[r2SCAN] BaCaV2O7 in Pnma, (100) surface, ending in O over Ba, from the bulk band edges: EA = 3.13 eV
[HSE06] Sr2BiV3O11 in P-1, (10-1) surface, ending in O over O, O, SrO, SrVO, BiVO2 and V, from the bulk band edges: EA = 3.47 eV
[HSE06] Ba2SiP2(010) in P21/c, No. 14, Ba-terminated, with Ba and 2 P beneath, from the bulk band edges: EA = 1.54 eV
[HSE06] Ba2BiIrO6 in P-1, (111) surface, ending in half a plane of Bi over Ba, from the bulk band edges: EA = 2.55 eV
[HSE06] silver rhodium fluoride Ag2RhF5 in Cmcm, No. 63, (010)-oriented surface, terminated by 2 F, with 2 Ag beneath, from the bulk band edges: EA = 5.61 eV
[r2SCAN] AlInCu2Se3S(010) in P1, No. 1, Cu-terminated, with Se beneath, from the bulk band edges: EA = 4.41 eV
[r2SCAN+rVV10] Cs4Re6C4N4S9(11-1) in P-1, No. 2, terminated by 2 N (out of CsN2S2), with Cs (out of Cs2S2), 2 C, CsS2 (out of Cs2S2), 2 S, 2 Re, CsS2 (out of CsN2S2) and CsN2S2 beneath, from the bulk band edges: EA = 3.40 eV
[r2SCAN] Pr4NS3Cl3(11-20) in P63mc, No. 186, terminated by Cl (out of PrSCl), with PrS (out of PrSCl) and Pr2NSCl beneath, from the bulk band edges (remark: 4f levels left out): EA = 2.61 eV
[r2SCAN+U] MnFeO4B(010) in Pnma, No. 62, MnFeO4B-terminated, with MnFeO4B beneath, from the bulk band edges: EA = 3.65 eV
[HSE06] copper indium gallium sulfide Cu2InGaS4 in I-4, No. 82, (102)-oriented surface, S-terminated, with Cu2InGaS2 beneath, from the bulk band edges: EA = 4.28 eV
[HSE06] cadmium zinc oxide Cd3ZnO4 in Pmn21, No. 31, (100)-oriented surface, O-terminated, with 2 Cd beneath, from the bulk band edges: EA = 5.01 eV
[r2SCAN] AgAlGeO4 in I-4, (110) surface, ending in O over AgAl, from the bulk band edges: EA = 5.03 eV
[r2SCAN] AlAg2BS4(101) in I-4, No. 82, S-terminated, with B beneath, from the bulk band edges: EA = 3.69 eV
[HSE06] Sc2GeS4(001) in Pnma, No. 62, Ge-terminated, with S and S beneath, from the bulk band edges: EA = 3.58 eV
[r2SCAN+rVV10] orthorhombic Sb2Se3(100) in Pnma, No. 62, Se-terminated, with Sb beneath, from the bulk band edges: EA = 4.44 eV [expt.: Sb2Se3 (Pnma): electron affinity 4.15 eV]
[r2SCAN] normal spinel TiMg2O4(100), terminated by half a plane of Mg2O4, with Ti beneath, from the bulk band edges: EA = 4.23 eV
[HSE06] barium niobium oxide BaNb4O11 in P6322, No. 182, (10-10)-oriented surface, terminated by half a plane of Nb2O2, with 2 O and 2 O beneath, from the bulk band edges: EA = 5.08 eV
[r2SCAN] HgMgSi2As4(001) in I-4, No. 82, terminated by half a plane of HgSi, with 2 As beneath, from the bulk band edges: EA = 4.09 eV
[r2SCAN+rVV10] Ba3AsN(100) in C2/m, No. 12, BaAs-terminated, with 2 Ba beneath, from the bulk band edges: EA = 1.75 eV
[HSE06] GaAl3N4 in P-43m, (110) surface, ending in Al2N2 over GaAlN2, from the bulk band edges: EA = 2.16 eV
[HSE06] SbPO4(001) in P21/m, No. 11, Sb-terminated, with 2 O beneath, from the bulk band edges: EA = 1.42 eV
[r2SCAN] Cu2ZnSiTe2S2 in C2, (100) surface, ending in half a plane of Cu over Te, from the bulk band edges: EA = 3.49 eV
[r2SCAN] hafnium niobium oxide HfNbO4 in I41md, No. 109, (310)-oriented surface, terminated by 2 O, with 2 O, HfNb and 2 O beneath, from the bulk band edges: EA = 3.77 eV
[r2SCAN+U] barium tantalum vanadium oxide Ba3Ta2VO9 in P-3m1, No. 164, (0001)-oriented surface, terminated by half a plane of V, with Ba beneath, from the bulk band edges: EA = 1.23 eV